Computed values

At the DFT (PBE) level, trigonal Co2Pd (P-3m1, no. 164) shows a density of states within about 0.2 eV of the Fermi level of 0.898 states/eV per atom, a mean Fermi velocity of 3.631 10⁵ m/s, a spin polarisation near the Fermi level of -62.64 % and a largest spin moment on one atom of 1.803 μB.
At the optB88-vdW level, hexagonal TaP (P-6m2, no. 187) (with the lattice vectors of MoP) shows a density of states within about 0.2 eV of the Fermi level of 0.155 states/eV per atom, a mean Fermi velocity of 4.355 10⁵ m/s, a shear modulus (Hill average) of 148.0 GPa, a Young's modulus (Hill average) of 377.1 GPa, an elastic constant C11 of 368.9 GPa and an elastic constant C12 of 183.3 GPa.
According to DFT (r2SCAN), orthorhombic NbTi2TaSi4 (Pmmm, no. 47) (16 GPa) has a density of states within about 0.2 eV of the Fermi level of 0.462 states/eV per atom.
At the DFT (PBE) level, tetragonal BaSrIrO4 (I4mm, no. 107) (ε_biax = -3% in the (001) plane, all other strains zero) shows a density of states within about 0.2 eV of the Fermi level of 0.484 states/eV per atom.
According to revPBE, YNi2B2C (I4/mmm) has a density of states within about 0.2 eV of the Fermi level of 0.475 states/eV per atom.
According to PBE+D3(BJ), VSSe (P3m1) (+1.6% biaxial strain in the (0001) plane, other dimensions held) has a density of states within about 0.2 eV of the Fermi level of 0.594 states/eV per atom, a spin polarisation near the Fermi level of 1.64 %, a largest spin moment on one atom of 0.608 μB, an energy relative to the unstrained cell of 4.273 meV/atom and a mean in-plane stress, positive in tension of 2.463 GPa.
According to PW91+U, tetragonal SrFeCO2 (P4/mmm, no. 123) has a density of states within about 0.2 eV of the Fermi level of 0.276 states/eV per atom, a spin polarisation near the Fermi level of 10.15 % and a largest spin moment on one atom of 3.248 μB.
According to DFT (PBEsol), monoclinic ZrTiNb2N4 (C2/m, no. 12) (uniaxial strain ∥ [100]: +2%, transverse dimensions constant) has a density of states within about 0.2 eV of the Fermi level of 0.367 states/eV per atom.